First-principles data

With derived from a search for surface states (r²SCAN), we obtain for magnesium zirconium trioxide (R3c, no. 161) (remark: may differ on a face or cut of like energy) a surface band gap as a percentage of the bulk gap at the semi-local level of 85 %.
Calculations on the (001) surface of Mg8Sn (Cmcm) with r2SCAN yield a surface energy σ of 0.52 J/m^2.
Calculations on barium disilicate (Cmce, no. 64) with DD-r²SCANH with spin-orbit coupling yield a DD-r²SCANH direct–fundamental gap difference Eg,dir − Eg of 0.00 eV.
With LDA, we obtain for Cr5W4 (I4/mmm, no. 139) a crystal density of 14.09 g/cc, an energy relative to competing phases of 109 meV per atom and a DOS at the Fermi level of 0.58 per eV per atom.
Calculations on SbBO3 (C2/c, no. 15) with r²SCAN+rVV10 yield a crystal density of 4.40 g/cc, an energy relative to competing phases of 87 meV per atom and a cohesion energy of 5.43 eV/atom.
With r²SCAN+U, we obtain for RbGdW2O8 (C2/c) (remark: the magnetic order is undecided) a maximum atomic magnetic moment μ_max of 6.87 μB, a Js of 0.00 T and an energy gain of the FM state over the most stable alternative spin configuration of 0.0 meV per magnetic atom.
Calculations on Ca7CoZr12O32 (Cm) with r2SCAN (remark: the magnetic order is undecided) yield a magnetic moment of 0.06 μB/atom.
Calculations on Co2Hf5Te2 (Cmcm, no. 63) with r²SCAN+rVV10 yield a crystal density of 11.72 g/cc, an energy relative to competing phases of 38 meV per atom, a cohesion energy of 5.92 eV/atom and a DOS at the Fermi level of 0.55 per eV per atom.